First-principles data

Tl4SClF (space group P21/m) | r2SCAN+rVV10 | field gradient Vzz (S) -1.66 ×10²¹ V/m² | field gradient's asymmetry (S) 0.80 | quadrupole coupling size (S) 2.79 MHz | highest NQR line (S) 1.54 MHz | field gradient Vzz (Cl) -2.00 ×10²¹ V/m² | field gradient's asymmetry (Cl) 0.18